Calculated properties

Formula & System & Method & Remark & Result \\
\hline
amorphous InGaZnO4 of low density (5.24 g/cm³) & O atom (bonded to 2 In and 2 Zn; 3.84 Å from the defect) at an O vacancy holding two H (charge +2; as one H on metal and a hydroxyl; the missing O was bonded to 2 Ga and 1 Zn; nearest metals Ga at 1.9 Å, Ga at 1.9 Å, Zn at 2.6 Å, In at 3.6 Å and Ga at 3.8 Å) & r2SCAN & such values missed their lab check; a learned potential made the glass & quadrupole coupling C_Q of ¹⁷O -1.39 MHz; field-gradient asymmetry η 0.81 \\
amorphous In-Ga-O with In:Ga = 1:2 & O atom (bonded to 3 Ga; 3.01 Å from the defect) at interstitial H (charge +1; as a hydroxyl; nearest metals Ga at 2.5 Å, Ga at 2.5 Å, Ga at 2.7 Å, Ga at 3.3 Å and Ga at 3.5 Å) & r2SCAN & such values missed their lab check; a learned potential made the glass & quadrupole coupling C_Q of ¹⁷O 6.53 MHz; field-gradient asymmetry η 0.51 \\
amorphous In-Zn oxide (In:Zn = 1:1) & O atom (bonded to 3 In and 1 Zn; 3.29 Å from the defect) at an O vacancy (charge +2; the missing O was bonded to 1 In and 3 Zn; nearest metals Zn at 2.3 Å, Zn at 2.3 Å, Zn at 2.5 Å, In at 2.5 Å and Zn at 3.0 Å) & HSE06 on r²SCAN geometries & such values missed their lab check; a learned potential made the glass & quadrupole coupling C_Q of ¹⁷O 2.39 MHz \\
amorphous In-Ga-Zn-O (In:Ga:Zn = 4:2:3) & O atom (bonded to 1 In, 1 Ga and 1 Zn; 2.75 Å from the defect) at an O vacancy (charge +2; the missing O was bonded to 2 In, 1 Ga and 1 Zn; nearest metals Zn at 2.0 Å, In at 2.3 Å, In at 2.4 Å, Ga at 2.5 Å and Ga at 2.7 Å) & LAK on r²SCAN geometries & such values missed their lab check; a learned potential made the glass & quadrupole coupling C_Q of ¹⁷O 4.60 MHz \\
In2O3 (amorphous) & O atom (bonded to 3 In at 2.10 to 2.19 Å), pristine, quenched model 4 & r2SCAN & such values missed their lab check; a learned potential made the glass & quadrupole coupling C_Q of ¹⁷O 4.59 MHz; field-gradient asymmetry η 0.72 \\
amorphous In-Ga-Zn-O (In:Ga:Zn = 3:1:1) & O atom (neighbours Ga at 1.85 Å (which has 4 O), Ga at 1.88 Å (4 O), Zn at 1.93 Å (4 O); 2.44 Å from the defect) at interstitial H (charge -1; as H on metal; nearest metals In at 1.8 Å, Ga at 1.8 Å, In at 3.1 Å, Ga at 3.1 Å and In at 3.4 Å) & r2SCAN & such values missed their lab check; a learned potential made the glass; usually not the lowest form at this charge & quadrupole coupling C_Q of ¹⁷O 4.80 MHz; field-gradient asymmetry η 0.03 \\
amorphous In-Ga-Zn-O (In:Ga:Zn = 2:1:2) & O atom (bonded to 3 Zn; 2.90 Å from the defect) at interstitial H (charge -1; as a hydroxyl; nearest metals Ga at 2.4 Å, Zn at 2.4 Å, Zn at 2.6 Å, Zn at 2.7 Å and Zn at 2.9 Å) & r2SCAN & such values missed their lab check; a learned potential made the glass; metals trap two of the electrons, and in HSE06 such forms are almost never as stable as charge +1; includes a lasting rearrangement of the glass & quadrupole coupling C_Q of ¹⁷O 3.84 MHz; field-gradient asymmetry η 0.57 \\
amorphous In-Ga-Zn oxide (In:Ga:Zn = 1:4:1) & O atom (bonded to 3 Ga; 3.38 Å from the defect) at an O vacancy (charge 0; the missing O was bonded to 1 In and 2 Ga; nearest metals Ga at 1.6 Å, Ga at 1.7 Å, In at 2.0 Å, Ga at 3.0 Å and Ga at 3.3 Å) & HSE06 on r²SCAN geometries & such values missed their lab check; a learned potential made the glass & quadrupole coupling C_Q of ¹⁷O 6.57 MHz \\
amorphous In-Ga-O with In:Ga = 1:1 & O atom (bonded to 2 In and 2 Ga at 1.87 to 2.54 Å), pristine, quenched model 1 & r2SCAN & such values missed their lab check; a learned potential made the glass & quadrupole coupling C_Q of ¹⁷O 3.81 MHz; field-gradient asymmetry η 0.61 \\
amorphous In-Ga-Zn-O (In:Ga:Zn = 1:1:4) & O atom (bonded to 1 In, 1 Ga and 2 Zn; 3.20 Å from the defect) at an O vacancy (charge +2; the missing O was bonded to 1 In and 3 Zn; nearest metals Zn at 2.0 Å, Zn at 2.3 Å, In at 2.4 Å, Zn at 2.6 Å and Zn at 3.3 Å) & r2SCAN & such values missed their lab check; a learned potential made the glass & quadrupole coupling C_Q of ¹⁷O 4.41 MHz; field-gradient asymmetry η 0.23 \\
amorphous In-Zn oxide (In:Zn = 1:3) & O atom (bonded to 1 In and 3 Zn; 3.28 Å from the defect) (the higher in coupling of 2 such) at an O vacancy holding one H (charge -1; as H on metal; the missing O was bonded to 4 Zn; nearest metals Zn at 1.3 Å, Zn at 1.7 Å, Zn at 1.7 Å, Zn at 2.8 Å and In at 3.3 Å) & LAK on r²SCAN geometries & such values missed their lab check; a learned potential made the glass; it may ionize in a larger cell; metals trap two of the electrons, and in HSE06 such forms are almost never as stable as charge +1; includes a lasting rearrangement of the glass & quadrupole coupling C_Q of ¹⁷O -2.55 MHz \\
amorphous In-Ga-Zn-O (In:Ga:Zn = 2:1:3) & O atom (bonded to 2 In and 2 Zn at 1.97 to 2.22 Å), pristine, quenched model 1 & r2SCAN & such values missed their lab check; a learned potential made the glass & quadrupole coupling C_Q of ¹⁷O -2.46 MHz; field-gradient asymmetry η 0.61 \\
amorphous In-Ga-Zn-O (In:Ga:Zn = 1:1:2) & O atom (bonded to 1 In and 3 Zn; to 1 In and 2 Zn without the defect; 3.19 Å from the defect) at interstitial H (charge -1; as a hydroxyl; nearest metals Zn at 2.3 Å, Zn at 2.5 Å, Zn at 2.6 Å, In at 2.9 Å and Zn at 2.9 Å) & LAK on r²SCAN geometries & such values missed their lab check; a learned potential made the glass; it may ionize in a larger cell; metals trap two of the electrons, and in HSE06 such forms are almost never as stable as charge +1; includes a lasting rearrangement of the glass & quadrupole coupling C_Q of ¹⁷O -3.18 MHz \\
amorphous In-Ga-Zn-O (In:Ga:Zn = 1:3:6) & O atom (bonded to 2 In, 1 Ga and 1 Zn; 3.18 Å from the defect) at interstitial H (charge -1; as a hydroxyl; nearest metals Ga at 2.3 Å, Zn at 2.4 Å, Zn at 2.7 Å, Zn at 2.8 Å and In at 3.0 Å) & HSE06 on r²SCAN geometries & such values missed their lab check; a learned potential made the glass; metals trap two of the electrons, and in HSE06 such forms are almost never as stable as charge +1 & quadrupole coupling C_Q of ¹⁷O -2.71 MHz \\
amorphous In-Ga-Zn-O (In:Ga:Zn = 4:1:1) & O atom (bonded to 2 Ga and 1 Zn; 2.98 Å from the defect) at an O vacancy (charge 0; the missing O was bonded to 1 In and 2 Ga; nearest metals Ga at 1.4 Å, In at 1.9 Å, Ga at 2.0 Å, In at 3.5 Å and In at 3.6 Å) & HSE06 on r²SCAN geometries & such values missed their lab check; a learned potential made the glass & quadrupole coupling C_Q of ¹⁷O 5.59 MHz \\
amorphous Ga-Zn oxide (Ga:Zn = 5:1) & O atom (bonded to 1 Ga and 2 Zn; 2.85 Å from the defect) at an O vacancy holding one H (charge +1; as H on metal; the missing O was bonded to 3 Ga; nearest metals Ga at 1.8 Å, Ga at 2.0 Å, Ga at 2.0 Å, Zn at 3.2 Å and Ga at 3.4 Å) & LAK on r²SCAN geometries & such values missed their lab check; a learned potential made the glass; includes a lasting rearrangement of the glass & quadrupole coupling C_Q of ¹⁷O 4.94 MHz \\
amorphous In-Ga-Zn oxide (In:Ga:Zn = 2:1:1) & O atom (bonded to 4 In at 2.11 to 2.27 Å), defect-free, quenched sample 2 & r²SCAN with semicore states & such values missed their lab check; a learned potential made the glass & quadrupole coupling C_Q of ¹⁷O -2.44 MHz \\
amorphous In-Ga-Zn oxide (In:Ga:Zn = 1:3:2) & O atom (bonded to 1 In, 2 Ga and 1 Zn; 2.75 Å from the defect) at an O vacancy holding two H (charge +2; as one H on metal and a hydroxyl; the missing O was bonded to 1 In, 1 Ga and 2 Zn; nearest metals Ga at 1.7 Å, Zn at 2.1 Å, Zn at 2.3 Å, In at 2.8 Å and Ga at 3.5 Å) & HSE06 on r²SCAN geometries & such values missed their lab check; a learned potential made the glass & quadrupole coupling C_Q of ¹⁷O 3.03 MHz \\
amorphous In-Ga-Zn-O (In:Ga:Zn = 5:1:6) & O atom (bonded to 1 In, 1 Ga and 1 Zn; 2.83 Å from the defect) at an O vacancy holding one H (charge +1; as H on metal; the missing O was bonded to 1 In, 1 Ga and 2 Zn; nearest metals Ga at 1.8 Å, Zn at 2.0 Å, In at 2.1 Å, Zn at 2.7 Å and Zn at 3.0 Å) & HSE06 on r²SCAN geometries & such values missed their lab check; a learned potential made the glass & quadrupole coupling C_Q of ¹⁷O 5.11 MHz \\
amorphous In-Ga-Zn oxide (In:Ga:Zn = 1:2:1) & O atom (bonded to 1 In, 1 Ga and 1 Zn; to 2 In and 1 Ga without the defect; 2.75 Å from the defect) at an O vacancy holding two H (charge +2; as one H on metal and a hydroxyl; the missing O was bonded to 2 In, 1 Ga and 1 Zn; nearest metals Zn at 2.0 Å, Ga at 2.1 Å, In at 2.5 Å, In at 2.9 Å and Ga at 3.2 Å) & r2SCAN & such values missed their lab check; a learned potential made the glass & quadrupole coupling C_Q of ¹⁷O 3.55 MHz; field-gradient asymmetry η 0.38 \\
amorphous In-Ga-Zn-O (In:Ga:Zn = 5:1:3) & O atom (bonded to 2 In and 2 Zn; 3.89 Å from the defect) at interstitial H (charge +1; as a hydroxyl; nearest metals Zn at 2.6 Å, In at 2.8 Å, Zn at 2.8 Å, In at 2.9 Å and Ga at 3.0 Å) & r2SCAN & such values missed their lab check; a learned potential made the glass; includes a lasting rearrangement of the glass & quadrupole coupling C_Q of ¹⁷O -2.68 MHz; field-gradient asymmetry η 0.74 \\
amorphous Ga-Zn-O with Ga:Zn = 1:5 & O atom (bonded to 4 Zn at 1.95 to 2.09 Å), pristine, quenched model 2 & r²SCAN with semicore states & such values missed their lab check; a learned potential made the glass; the sign means little, as η is near 1 & quadrupole coupling C_Q of ¹⁷O -2.01 MHz \\
amorphous In-Ga-Zn-O (In:Ga:Zn = 3:2:1) & O atom (bonded to 3 In; 3.10 Å from the defect) at an O vacancy holding two H (charge 0; as two H on metals; the missing O was bonded to 2 In, 1 Ga and 1 Zn; nearest metals Zn at 1.9 Å, Ga at 2.1 Å, In at 2.5 Å, In at 3.1 Å and In at 3.6 Å) & r2SCAN & such values missed their lab check; a learned potential made the glass & quadrupole coupling C_Q of ¹⁷O 5.05 MHz; field-gradient asymmetry η 0.10 \\
amorphous In-Ga-Zn-O (In:Ga:Zn = 3:1:2) & O atom (bonded to 4 In; 3.24 Å from the defect) at an O vacancy holding two H (charge 0; as two H on metals; the missing O was bonded to 2 In, 1 Ga and 1 Zn; nearest metals In at 2.1 Å, In at 2.1 Å, Ga at 2.3 Å, Zn at 2.8 Å and Ga at 3.3 Å) & r2SCAN & such values missed their lab check; a learned potential made the glass; includes a lasting rearrangement of the glass & quadrupole coupling C_Q of ¹⁷O 1.21 MHz; field-gradient asymmetry η 0.45 \\
amorphous In-Ga-Zn-O (In:Ga:Zn = 10:1:1) & O atom (bonded to 4 In; 3.11 Å from the defect) at an O vacancy holding two H (charge +2; as one H on metal and a hydroxyl; the missing O was bonded to 3 In; nearest metals In at 1.8 Å, In at 2.3 Å, In at 2.3 Å, In at 3.2 Å and In at 3.6 Å) & r2SCAN & such values missed their lab check; a learned potential made the glass & quadrupole coupling C_Q of ¹⁷O -1.19 MHz; field-gradient asymmetry η 0.83 \\